DFT results

| formula | space group | method | cell volume per atom [Å³ per atom] |
|---|---|---|---|
| TiSn15Te16 | Im-3m | r2SCAN+rVV10 | 31.3 |
| Sc3Hf5N8 | R-3m | DFT (r2SCAN) | 11.5 |
| NaCu2Ga3 | Cmcm | DFT (r2SCAN) | 17.0 |
| ScF | R-3m | DFT (r2SCAN) | 14.1 |